crystal & symmetry & system & theory & remark & result \\
\hline
trigonal Zn3SSeTe & P3m1, trigonal & - & PBEsol & - & ΔH_f -0.58 eV atom⁻¹ \\
MnFePdNi & P4mm & - & SevenNet-0 (machine-learned potential) & - & G_VRH 47.84 GPa; E_VRH 122.3 GPa; elastic modulus C11 169.8 GPa; elastic modulus C12 38.69 GPa; elastic modulus C13 74.56 GPa; elastic modulus C33 115.6 GPa \\
PbHfO3 & Pbam & neutral Pb vacancy (8-fold site), 40-atom cell, from the pure elements & PBE & doubtful: it includes the strain energy of another functional's geometry & E_f 3.95 eV \\
ZrTi3Si4 & Cmc21 & Ni substituting for Si (site 3 of 3), 1 in 16 & PBE & - & unit cell dimension a 7.335 Å; unit cell dimension b 10.21 Å; lattice parameter c 6.714 Å; average distance from the dopant site to its 9 nearest neighbors 2.581 Å; per-atom volume change ΔV/V_0 -0.008 % \\
monoclinic YB2C2 & C2/m, monoclinic & Cl-on-B substitution (ClB), 1-in-12 replacement & MACE-MPA-0 (machine-learned potential) & - & energy of substitution 4.82 eV \\
orthorhombic Al9NbTaTi & Fmm2, orthorhombic & In-on-Al substitution (InAl) (next to 8 Al, 2 Ta and 2 Ti), 11.1% In-doped & r2SCAN & - & density of states within about 0.4 eV of the Fermi energy 0.255 states/eV per atom \\
zinc-blende SiSn(1 1 0) surface & - & H-terminated 6.4 Å slab & PBEsol & - & ionization potential 4.72 eV \\
monoclinic CaK2C2O6 & C2/m, monoclinic & neutral vacancy on the O sublattice (VO), 33-atom cell, μ_i = μ_i(pure element) & PBEsol & doubtful: it relaxed to a cell whose proportions differ from the given one's by over 8% & E_f 4.94 eV \\